When rhombohedral GaAl3Sb4 (R3m, no. 160) (ε_biax = -0.75% in the (0001) plane) is calculated with PBE, the theoretical Eg is 0.54 eV. Experimentally, unstrained Mo6SnS8 (Chevrel phase, rhombohedral, R-3) has a band gap of 0 eV (a metal, no gap). When Mo6SnS8 Chevrel phase (+1.6% biaxial strain in (10-10), no Poisson relaxation) is calculated with GFN1-xTB (tight binding), the theoretical Eg is 0.00 eV.